Simulation summary

rev-vdW-DF2 run on bond scission of adsorbed CF4 that gives CF3* and F* on iridium (211) (remark: the barrier may be too low, as DFT didn't follow the whole path) finished: breaking C-F bond distance at the TS = 2.34 Å, imaginary frequency of the transition state (magnitude, rigid slab) = 69 cm-1, Q_ads^TS (Bader, net) = -0.45 e, change in forward activation energy on including zero-point energy = -0.09 eV